ωB97M-V/SMD//B3LYP-D4 with no outer waters gives [NbOF(OH)2(H2O)2](aq) (distorted octahedral, singlet) a Wiberg bond order from Nb to F of 0.59, a Wiberg bond order from Nb to oxo of 1.83, a lowest Wiberg bond order from Nb to hydroxide of 0.80, a highest Wiberg bond order from Nb to hydroxide of 0.86, a lowest Wiberg bond order from Nb to water of 0.17 and a highest Wiberg bond order from Nb to water of 0.27.
PBEsol on HSE06 geometries predicts that a chlorine dopant on an oxygen site in monoclinic ZrO2 (P2_1/c, monoclinic) (charge 0, spin 1/2, on the O site with 3 Zr at a mean 2.09 Å, about C1 symmetry, nucleus: Zr with 7 O at 2.06 to 2.30 Å, 3.3 Å from the atom with the most spin) (remark: not checked against measurements) has a quadrupole coupling eQVzz/h of ⁹¹Zr of -19.8 MHz.
RPBE//rev-vdW-DF2 gives the reaction CH3N(CH3)CHCN(CH3)CH3* → CH3N(CH2)CHCN(CH3)CH3* + H* on Co(0001) an activation barrier from the adsorbed reactant of 1.08 eV.
r2SCAN-D4/SMD//B3LYP-D4 predicts that the aqueous cleavage of the Si-Ge bond of SiH2(GeH3)-GeH3 (a cluster model of SiGe) by F⁻ (3 further explicit waters, etchant at 1 mol/L, associative path) (remark: this method missed its lab check) has a Gibbs energy of the reactant complex relative to the separated reactants (25 °C) of 34.0 kJ/mol, a Gibbs energy of the first transition state relative to the separated reactants (Si-F forms, 25 °C) of 55.0 kJ/mol, a Gibbs energy of the first intermediate relative to the separated reactants (adduct, 25 °C) of 47.3 kJ/mol, a Gibbs energy of the second intermediate relative to the separated reactants (with the bond broken and a new group on the center, 25 °C) of 73.6 kJ/mol, a Gibbs energy of the third intermediate relative to the separated reactants (with the bond broken and a new group on the center, 25 °C) of 70.3 kJ/mol and a Gibbs energy of the fourth transition state relative to the separated reactants (H transfer, 25 °C) of 73.0 kJ/mol.
LAK on r2SCAN geometries gives a Zn atom (with a share of the trapped electrons; neighbours O at 1.94 and 1.99 Å; nearest metal Ga at 2.46 Å; 3.83 Å from the defect) at interstitial H (charge -1; as a hydroxyl; nearest metals Zn at 2.7 Å, In at 2.7 Å, Ga at 3.0 Å, Ga at 3.1 Å and In at 3.2 Å) in InGaZnO4 (amorphous, low density, 5.24 g/cm³) (remark: such values missed their lab check; a learned potential made the glass; metals trap two of the electrons, and in HSE06 such forms are almost never as stable as charge +1; includes a lasting rearrangement of the glass) a quadrupole coupling C_Q of ⁶⁷Zn of 42.4 MHz and a field-gradient asymmetry η of 0.20.
DFT-r2SCAN predicts that vacancy-assisted nickel migration in Mo2 N1 (I4_1/amd, tetragonal) (on Mo's site, paired with a vacancy of Mo) (remark: not checked against measurements; the host's order may not be its lowest; the perfect host can distort, which makes this less sure; a lower path may be missing; activation energies built on it missed their lab check) has a migration barrier (along [100]) of 2.61 eV, a upper bound on the migration barrier (in all three dimensions) of 2.62 eV and a top of the highest hop in which the guest moves (above the lowest guest-vacancy pair) of 0.71 eV.
transition-state theory on rev-vdW-DF2//r2SCAN+rVV10 predicts that the reaction Si3H8(g) + H* → SiH3* + Si2H6(g) (exchange with a surface group; the molecule's Si atom gives one of its own H atoms to the leaving group, and takes the surface's) at a surface Si atom that is rebonded to a step on hydrogen-passivated silicon (001) 2×1 surface having SB steps with rebonded edge atoms (4.73 nm² cell) (remark: not checked against measurements; a lower path may exist) has a log10 of the rate of crossing the barrier in s⁻¹ (from the gas at 1 Torr, per free site, 400 °C) of -9.0, a log10 of the rate of crossing the barrier in s⁻¹ (from the gas at 1 Torr, per free site, 600 °C) of -6.6, a log10 of the rate of crossing the barrier in s⁻¹ (from the gas at 1 Torr, per free site, 800 °C) of -5.1, a log10 of the rate of crossing the barrier in s⁻¹ (from the gas at 1 Torr, per free site, 1000 °C) of -4.0, a log10 of the rate constant of crossing the barrier in s⁻¹ (from the adsorbed state, 400 °C) of -0.3 and a log10 of the rate constant of crossing the barrier in s⁻¹ (from the adsorbed state, 600 °C) of 2.6.
ωB97X-D3(BJ) predicts that gaseous MgBr⁻ (singlet, anion of: magnesium monobromide) has a Mg-Br distance of 2.554 Å.
DFT-PBEsol predicts that Hf0.5Zr0.5O2:Al,Y (P21/c monoclinic), Al on 6.25% and Y on 6.25% of cation sites, compensating vacancies on 3.12% of O sites (stress-free, one quasi-random Hf14Zr14Al2Y2O62 cell) has a mean static permittivity (at fixed strain) of 18.8, a lowest principal static permittivity (at fixed strain) of 16.3, a middle principal static permittivity (at fixed strain) of 19.6 and a highest principal static permittivity (at fixed strain) of 20.7.
r2SCAN-D4//ωB97X-D3(BJ) gives the gas-phase abstraction Pt(MeCp)(CH3)3 + CH3 → Pt(cyclo[C(CH2)CHCHCHCH])(CH3)3 + CH4 (remark: the same calculation in ωB97M-V missed its lab check on transition metals' reaction enthalpies) a reaction enthalpy at 298 K of -59.2 kJ/mol.
B3LYP-D4/C-PCM predicts that the second transition state in the aqueous cleavage of the Si-N bond of SiH(NH2)2-NHSiH3 (a cluster model of hydrogen-rich nitride or polysilazane) by OH⁻ (3 further explicit waters, etchant at 1 mol/L, associative path; at this point: H transfer) has a Si-N distance (bond to the leaving group) of 1.967 Å and a magnitude of the imaginary frequency of 1071 cm-1.
rev-vdW-DF2 gives the band of the bend of OH bonded to two Al (the 3rd highest in wavenumber of 3 such; one mode per cell) at the reacting site before the step O-H* + SiMe2(NMe2)2 → O-SiMe2(NMe2)* + HNMe2 on hydroxylated α-Al2O3(0001), with 15.3 bridging OH per nm² (1.4 nm² cell) (remark: such values missed their lab check in r2SCAN+rVV10; less sure, as it couples to atoms that were held) a harmonic wavenumber of 749 cm-1.
r2SCAN+rVV10//rev-vdW-DF2 predicts that the conversion of adsorbed Al(C2H5)3 and adsorbed IrF6 into adsorbed Al(C2H5)3F and adsorbed IrF5 on Al/Ir-terminated IrAl(110) (remark: the same calculation in rev-vdW-DF2 missed its lab check; a bond is so stretched that an adsorbate may be little more than its pieces; the surface itself rearranges; the barrier may be far too high, as the path may not begin at the reactant's lowest pose; only an estimate, as no saddle converged) has an activation barrier from the separately adsorbed reactants of 0.66 eV.
DFT-r2SCAN predicts that a Zn atom (bonded to 3 O; 3.36 Å from the defect) at an O vacancy holding one H (charge +1; as H on metal; the missing O was bonded to 1 In and 3 Zn; nearest metals Zn at 1.6 Å, Zn at 2.3 Å, In at 2.3 Å, Zn at 2.9 Å and Zn at 3.6 Å) in amorphous ternary oxide containing indium and zinc in a mole ratio of 1 to 2 (remark: not checked against measurements; a learned potential made the glass; includes a lasting rearrangement of the glass; without the cell's charged background, about 0.2 eV higher per unit of positive charge; with the core hole its sign may differ) has an initial-state Zn 1s binding-energy shift (relative to its element's mean in the defect-free film) of 0.73 eV and an initial-state Zn 1s binding-energy shift (relative to the same atom without the defect) of -0.04 eV.
LAK + a wind-force scattering model gives the Hf solute–vacancy exchange jump into a neighboring Ru site of Ru (P6_3/mmc, hexagonal) (2.64 Å jump with fractional vector 0.33, 0.67, 0.5) (remark: the same calculation in r2SCAN missed its lab check; its sign is often wrong in transition metals) an electron-wind coefficient K, the wind's effective charge times the resistivity (negative if pushed along the electron flow) (current along the jump) of 92 μΩ cm.
r2SCAN+rVV10 predicts that one Na atom on free-standing monolayer 1T-SnS2 with two S vacancies, one in each face and as close as they can be (remark: this method missed its lab check; a site away from the opening is lower) has a binding energy (at its deepest site, against the free atom, positive if bound) of 2.33 eV, an energy relative to bulk Na (at its deepest site) of -1.19 eV and an energy relative to an adatom on the pristine sheet (at its deepest site) of 0.04 eV.
DFT (LDA) gives polar orthorhombic (Pca21) Hf0.5Zr0.5O2 with Ti on 6.25% of the cation sites ((111) film at +1% biaxial strain, one quasi-random Hf15Zr15Ti2O64 cell, uniform polarization reversal with oxygen crossing the cation planes, through Pbcm) (remark: not checked against measurements) a switching barrier of 146.5 meV per formula unit, an energy of the reversed state relative to the start, with the dopants left in place of 1.2 meV per formula unit and a spontaneous polarization (half the charge switched along c) of 68.7 μC/cm².
RPBE ΔSCF on r2SCAN+rVV10 geometries predicts that a Cl atom (bonded to Si and Co of the surface) of reacted HfCl4 (split into Cl3Hf (on Co and Si) and Cl (on Co and Si)) on uncovered (111) face of CoSi2 with a terminal silicon–cobalt–silicon trilayer (coverage 0.91 per nm²) (remark: its lab check passed, but had no case like this; other products may be lower) has a core-level Cl 2p3/2 binding energy (from the Fermi level, calibrated to one measured line) of 198.86 eV.
DFT-r2SCAN predicts that Ga2 O3 (C2/m, monoclinic) (β-gallia-type structure, axes b < c < a, β = 104°, in shear on (100) along [010], other stresses relaxed) (remark: past the first instability in r2SCAN) has a lowest phonon frequency (over a small supercell's wavevectors without the translations, negative if imaginary, at 15.8% shear strain) of 2.23 THz.
PBEsol + Boltzmann transport with a constant relaxation time predicts that Ti2SnC MAX phase (r2SCAN structure) (remark: the same calculation in r2SCAN missed its lab check on Hall coefficients for a constant mean free path; so anisotropic that a polycrystal's value can lie far from the mean) has an ordinary weak-field Hall coefficient at 295 K (negative if electron-like) (field along a) of -4.18 ×10⁻¹⁰ m³/C, an ordinary weak-field Hall coefficient at 295 K (negative if electron-like) (field along c) of -1.47 ×10⁻¹⁰ m³/C and an ordinary weak-field Hall coefficient at 295 K (negative if electron-like) (averaged over directions) of -3.28 ×10⁻¹⁰ m³/C.
transition-state theory on CCSD(T)//PBE0-D3(BJ) with Lindemann falloff predicts that the gas-phase reaction AlH2(dmap) → AlH(CH3N(CH3)CH2CH(CH2)O) + H2 (dmap: 1-dimethylamino-2-propoxide) (remark: the same calculation in ωB97M-V missed its lab check on main-group rates) has a log10 of the rate constant in s⁻¹ (300 °C, in 100 Pa of N2) of -11.7.
r2SCAN+rVV10//rev-vdW-DF2 predicts that the reaction CH2C* + O* → CHC* + OH* on Mo(110) (remark: the same calculation in rev-vdW-DF2 missed its lab check; only an estimate, as no saddle converged) has an activation barrier from the separately adsorbed reactants of 1.04 eV.
HSE06 at r2SCAN's lattice predicts that a phosphorus dopant on a silicon site in beta-Si3N4 (charge -1, Cs symmetry) (remark: further local modes may be missing) has a mean distance from P to 3 N neighbours (for the defect's P) of 1.751 Å.
DFT-r2SCAN gives gadolinium-doped zinc blende Ga0.75Sc0.25N, 8.33 at.% on the cation sublattice (stress-free, one quasi-random Ga32Sc12Gd4N48 cell) (remark: not checked against measurements) an energy relative to the wurtzite phase of 66.9 meV per formula unit.